Task: estimate the DFT (r2SCAN) result for dilute boron replacing silicon (B_{Si}) in cobalt nickel silicide CoNi₃Si₈ [Pm3̄m] (remark: with a chemical potential of -0.21 eV for the replaced atom).
Answer: solution energy E_sol (elemental solute reference) 1.33 eV

Q: What does r2SCAN+rVV10 give for the copper mercury indium selenide CuHg₂InSe₄ [Cm]?
A: The electronic density of states N(EF) with SO coupling is 0.007 per eV per atom.

Q: What does r2SCAN+rVV10 give for the (10-1) surface of C14H14Cl2N4Zn [P21] (ending in H over H)?
A: The tensile surface stress τ averaged over in-plane directions is 0.0 N/m.

Q: What does DFT (r2SCAN) give for the chlorine–vacancy complex (Cl_{O}–V_{Zr}) in monoclinic ZrO₂ [P2₁/c] (remark: Cl_O–v_Zr(0) can rearrange into a lower defect; the host may rearrange around Cl_O–v_Zr(0); Cl_O–v_Zr can rearrange into a lower defect)?
A: The metastable acceptor level (0/-1) above Ev is 0.55 eV.

Q: What does hybrid DFT (HSE06) give for the (1 0 0) double perovskite Sr₂AlTaO₆ surface [Fm3̄m] (terminated by Sr₂O₂ over AlTaO₄, from the bulk band edges)?
A: The IP is 4.83 eV.

Task: estimate the r2SCAN+rVV10 with HSE06 band edges result for fluorine replacing oxygen (F_{O}) in PrOBr [P4/nmm] (in the growth that favours it most) (remark: further charges may be stable).
Answer: E_form (EF at midgap) -1.57 eV

Task: estimate the DFT (r2SCAN) result for the (1 0 0) intermetallic La₅Ir₄Sn₁₀ surface [P4/mbm] (terminated by a half layer of Sn over Sn and La).
Answer: electron work function 3.57 eV

Task: estimate the DFT (r2SCAN) result for La on Hf's site next to Sr on Hf's site in HfZrO4 [Pc] (an ordered alloy) (remark: the host may rearrange around La_Hf–Sr_Hf(-1)).
Answer: acceptor level (0/-1) above Ev 0.35 eV and transition level (-1/-3) above Ev 0.58 eV

Task: estimate the r2SCAN+rVV10 result for the (0 0 1) CH₅B₉Br₅Cs surface [P4/nmm] (terminated by H over C, 4 H, 4 B and 4 B).
Answer: cleavage energy 13.4 meV/Å^2 and tensile surface stress τ averaged over in-plane directions 0.0 N/m

Task: estimate the CCSD(T) embedded in RPA+ result for gallium-vacancy-assisted migration of gallium-site germanium in zinc-blende GaP (doubly negative) (remark: this method missed its lab check).
Answer: migration barrier in all three dimensions 2.43 eV

Q: What does r2SCAN+rVV10 with HSE06 band edges give for Te on I's site in HfI4 [C2/c] (site 8f at 0.17 0.12 0.37, in the growth that favours it most)?
A: The defect formation energy at the valence band maximum (q = +1) is 0.72 eV, the defect formation energy at the valence band maximum (q = 0) is 1.41 eV and the defect formation energy at the valence band maximum (q = -1) is 2.67 eV.

Task: estimate the r2SCAN+U result for the (0 1 0) facet of strontium manganese oxide Sr₄Mn₃O₁₀ [Cmce] (terminated by O over Sr and Mn).
Answer: site-projected magnetic moment of the outermost Mn atoms 2.44 μ_B